Compound  Symmetry  System  Theory  Remark  Result
amorphous HfO₂ film surface with an areal OH density of 6.7/nm²  -  reaction GeH4 → GeH3* + H*, 1.19 nm² cell  optB88-vdW//r2SCAN+rVV10  not checked against measurements; one patch of a glass that a learned potential made; the product is barely a minimum  ΔE_rxn (separated reactants → adsorbed products) 1.01 eV
gas-phase reaction BiI2 → BiI + I  -  -  a collision-limit estimate on CCSD(T)//PBE0-D3(BJ)  not checked against measurements; spin-orbit coupling is treated only roughly  log10 of an upper bound on the high-pressure rate constant in s⁻¹ at 200 °C -1.7; log10 of an upper bound on the high-pressure rate constant in s⁻¹ at 300 °C 1.2; log10 of an upper bound on the high-pressure rate constant in s⁻¹ at 400 °C 3.3
the gas-phase reaction CH3CHCHCCH → CH3CCCCH + H2  -  -  optB88-vdW//PBE0-D3(BJ)  not checked against measurements  molar reaction enthalpy at 298 K 143.8 kJ/mol
gas-phase dissociative electron attachment e⁻ + Sn(CH2tBu)Cl3 → SnCl3 + CH2tBu⁻  -  -  ωB97M-V//ωB97X-D3(BJ)  not checked against measurements  minimum energy thermochemically required for the reaction at 0 K 2.79 eV
(Sc, Ta) co-doped rutile TiO₂ with 1 Sc and 1 Ta on Ti sites in 8 formula units  -  lowest arrangement found, stress-free, space group Cm, the ideal rutile cell's axes a ≤ b  r2SCAN+rVV10  this method missed its lab check; functionals give different space groups; the cell is polar, so this may be a frozen ferroelectric's response; undoped rutile TiO2 comes out much too soft  soft-mode frequency along the a axis 24 cm⁻¹; polar soft-mode frequency ωSM along b 24 cm⁻¹; frequency of the soft mode polarized along c 100 cm⁻¹; relative weight of the soft mode in the phonon part of the permittivity (E ∥ a) 0.71; ratio of the soft-mode dielectric strength to the ionic permittivity along b 0.71; fractional soft-mode contribution to ε_ion along c 0.34
product complex of the gas-phase reaction Zr(N(CH3)2)4 + Si(NH2)4 → Zr(NHSi(NH2)3)(N(CH3)2)3 + HN(CH3)2  -  singlet; second reactant: a molecular model of an amino group; surface modeled: silicon nitride  PW6B95-D3(BJ)//ωB97X-D3(BJ)  not checked against measurements  H(298 K) − ΣH(free reactants, 298 K) -101.2 kJ/mol
Ca/Ta co-doped zinc-blende AlN (16.7% Ca and 8.33% Ta, as fractions of cation sites)  -  stress-free, one quasi-random Al36Ca8Ta4N48 cell  HSE06 on r2SCAN+rVV10 geometries  this method missed its lab check  calculated VBM–CBM gap (counting any defect levels) 1.67 eV
a-In–Ga–Zn–O with cation ratio In:Ga:Zn = 1:3:2  -  In atom (neighbours O at 2.10, 2.14, 2.15, 2.18 and 2.19 Å; nearest metal Ga at 3.01 Å; 2.41 Å from the defect) at an O vacancy (charge +1; the missing O was bonded to 3 In and 1 Ga; nearest metals Ga at 1.8 Å, In at 2.4 Å, In at 2.5 Å, In at 2.6 Å and Zn at 3.0 Å)  HSE06 on r2SCAN geometries  not checked against measurements; a learned potential made the glass; this method's Ga and In couplings were 30 to 70% too small in two measured radicals; the isotropic part lacks core polarization; this form is never the stable one in HSE06  Fermi contact term for ¹¹⁵In 266 MHz; principal ¹¹⁵In hyperfine coupling constant of least magnitude 256 MHz; principal ¹¹⁵In hyperfine coupling constant of intermediate magnitude 256 MHz; ¹¹⁵In hyperfine coupling tensor principal component (largest in magnitude) 286 MHz
wurtzite-structure AlN containing 8.33 at.% calcium and 8.33 at.% silicon relative to total cations  -  (0001) film at +2% biaxial strain, one quasi-random Al40Ca4Si4N48 cell  PBEsol  not checked against measurements  cell parameter a 3.212 angstrom; lattice parameter c 4.965 angstrom
second transition state in the aqueous cleavage of the Si-Cl bond of Si(OSiH3)3-Cl (a cluster model of SiO2 with leftover Cl) by acid hydrolysis with H3O⁺  -  3 further explicit waters, etchant at 1 mol/L, associative path; at this point: Si-Cl breaks and H transfer  ωB97M-V/SMD//B3LYP-D4  -  Si-Cl WBO (bond to leaving group) 0.31; intrinsic atomic orbital (IAO) charge on the Si center 1.85 e; charge of the departing Cl atom in the intrinsic atomic orbital basis -0.60 e
α-Al₂O₃ (surface orientation (0001), no adsorbates)  -  ordered monolayer of the alcohol C4H10O (R-OH → RO* + H*, R = butyl, H* on a surface anion), 5.11 molecules per nm², 1 per cell  optB88-vdW on rev-vdW-DF2 geometries  not checked against measurements  energy of reaction per attached molecule starting from the unfunctionalised substrate and the gas (negative if downhill) -2.17 eV
a-In–Ga–Zn–O with cation ratio In:Ga:Zn = 4:2:3  -  Ga atom (neighbours O at 1.82, 1.85 and 1.92 Å; H at 1.60 Å; nearest metal Zn at 2.84 Å; 1.6 Å from the defect) at an O vacancy holding one H (charge -1; as H on metal; the missing O was bonded to 1 In, 1 Ga and 2 Zn; nearest metals Ga at 1.7 Å, Zn at 2.1 Å, In at 2.5 Å, Zn at 2.9 Å and Zn at 3.5 Å)  LAK on r2SCAN geometries  such values missed their lab check; a learned potential made the glass; it may ionize in a larger cell; metals trap two of the electrons, and in HSE06 such forms are almost never as stable as charge +1  ⁷¹Ga quadrupolar coupling constant C_Q 22.9 MHz; EFG asymmetry parameter η 0.62
GaN (wurtzite), Dy content 8.33% of cation sites  -  stress-free, one quasi-random Ga44Dy4N48 cell  r2SCAN+rVV10  this method missed its lab check  optical dielectric constant normal to the c-axis 5.61; optical dielectric constant along the c-axis 5.75
titanium disilicide (TiSi₂)  Fddd, no. 70  S trapped at a vacancy of Si, S next to 5 Ti and 7 Si  r²SCAN  rough, from a coarse k-mesh  relaxation volume -0.8 Å3
dissociation step *W(CO)₄ → *W(CO)₃ + *CO on the (110) facet of W  -  -  optB88-vdW//rev-vdW-DF2  the same calculation in rev-vdW-DF2 missed its lab check; the barrier may be far too high, as the path may not begin at the reactant's lowest pose  activation energy (Ea) relative to the adsorbed reactant state 0.65 eV
clean TiN(100)  -  Cl atom (bonded to Ti of the surface; one of 2 alike) of the adsorbed product of the step MoO2Cl* → MoO2* + Cl* (earlier: MoO2Cl2 dissociates at its bond to Cl), coverage 0.86 per nm²  r2SCAN+rVV10  the product may have lower forms  adsorbate–surface Cl–Ti bond length 2.30 angstrom; perpendicular height above the outermost heavy atom of the adsorbate-free substrate 2.4 angstrom